DFT results

Task: estimate the harmonic transition-state theory on r2SCAN+rVV10//rev-vdW-DF2 result for the surface reaction MoCl5(ads) + Si(ads) → MoCl4(ads) + SiCl(ads) on Mo(110) bearing 10.7 preadsorbed Si per nm² (surface cell area 1.12 nm²) (remark: the same calculation in rev-vdW-DF2 missed its lab check on clean surfaces' barriers; an adsorbed state may be short-lived; it may split as it lands; the saddle has no imaginary mode on a rigid slab; the barrier may be too low, as DFT didn't follow the whole path; DFT didn't follow the whole path; may be too fast, as any rise to the separated fragments isn't counted).
Answer: log10(kf/s⁻¹) at 200 °C, per site at unit coverages -1.7, log10(kf/s⁻¹) at 300 °C, per site at unit coverages 0.6 and log10(kf/s⁻¹) at 400 °C, per site at unit coverages 2.2

Q: What does r2SCAN meta-GGA give for an In atom (with a share of the trapped electrons; neighbours O at 2.07, 2.10, 2.13 and 2.15 Å; nearest metal In at 3.05 Å; 4.56 Å from the defect) at interstitial H (charge -1; as a hydroxyl; nearest metals Ga at 2.4 Å, Ga at 2.5 Å, Zn at 2.5 Å, Zn at 2.7 Å and In at 2.9 Å) in amorphous InGaZnO4 of low density (5.53 g/cm³) (remark: such values missed their lab check, which had only other elements; a learned potential made the glass; metals trap two of the electrons, and in HSE06 such forms are almost never as stable as charge +1; includes a lasting rearrangement of the glass; the sign means little, as η is near 1)?
A: The nuclear quadrupole interaction constant C_Q(¹¹⁵In) is -110 MHz and the EFG asymmetry parameter η is 0.91.

Task: estimate the r2SCAN ΔSCF on r2SCAN+rVV10 geometries result for a surface Ir atom (bonded to 9 Ir, and to 2 C of the adsorbate; 0.1 Å above the adsorbate-free surface's top heavy atom; one of 2 alike) beside intact adsorbed benzene on bare Ir(111) (coverage 0.98 per nm²) (remark: its lab check passed, but had no case like this).
Answer: Ir 4f7/2 BE (vs. EF, one-point calibration to experiment) 60.63 eV, iridium 4f7/2 core-electron binding energy shift (ΔCEBE) from the same level in the substrate -0.18 eV, Ir 4f7/2 initial-state shift vs. the substrate line -0.36 eV and screening component of the substrate-referenced iridium 4f7/2 binding-energy shift 0.18 eV

Q: What does HSE06 ΔSCF on r2SCAN geometries give for the As–vacancy pair (E center) (V(Si)–As(Si)) in silicon (charge +1, atom: Si with 3 Si at 2.34 to 2.36 Å and 1 As at 2.41 Å, 2.4 Å from the defect) (remark: such values missed their lab check; one k-point can split like atoms by about 0.3 eV; the frozen core may make Si's shifts 10 to 20% too large)?
A: The Si 2p core-electron binding energy shift (ΔCEBE) relative to the pristine lattice is 0.42 eV.